Simulation summary

ordered Sc0.25Al0.75N [P3m1], (0001) plane strained biaxially by -3% by WC → computed band gap Eg 2.79 eV
ordered Mg0.2Zn0.8Se [I-4] by HSE12s → computed band gap Eg 2.83 eV
CdHg3ZnTe5 (cadmium mercury zinc telluride) [R3m] by HSE06 hybrid DFT → computed band gap Eg 0.41 eV
Sn7Si [R3m] by r2SCAN+SOC → computed band gap Eg 0.00 eV
ZrVAs2 (zirconium vanadium arsenide) [P63mc] by HSE06 hybrid DFT (remark: not the ground state) → computed band gap Eg 0.00 eV
Ba2CuN2 (barium copper nitride) [I4/mmm], with the lattice vectors of Ca2CuN2 by r2SCAN meta-GGA → computed band gap Eg 0.00 eV
Ti2O [Cmcm] by vdW-DF-cx → computed band gap Eg 0.00 eV
Li4AgAu3S4 (lithium silver gold sulfide) [C2/m] by RS-DDH → computed band gap Eg 2.31 eV
SrClBr [R-3m], +1% biaxial strain in the (11-20) plane by B3PW91 → computed band gap Eg 6.21 eV
Sc2AlGaN4 (scandium aluminum gallium nitride) [C2/m] by DFT-LDA → computed band gap Eg 1.00 eV
NbCoMo4 [Cmm2], +2.4% biaxial strain in the (001) plane by r2SCAN meta-GGA → computed band gap Eg 0.00 eV
CdBeGeS3O [P1], (010) plane strained biaxially by +1% by mBJ → computed band gap Eg 3.15 eV
Nb4GePN2 [P-6m2] by HSE06 hybrid DFT → computed band gap Eg 0.00 eV
Sc2RuPt intermetallic [P4/mmm] by SOGGA → computed band gap Eg 0.00 eV
Al3InP3As [Amm2] by LAK → computed band gap Eg 1.57 eV
BiSbTe2S [P2/m] by rVV10 (remark: doubtful: the gap is so narrow that the bands may be crossed or inverted) → computed band gap Eg 0.05 eV